First-principles data

crystal, symmetry, theory, remark, magnetic moment [μB/atom]
olivine manganese orthogermanate, -, r2SCAN+U, -, 0.00
TbFe6Ge6, Cmcm, DFT (r2SCAN), 4f moments left out, 0.00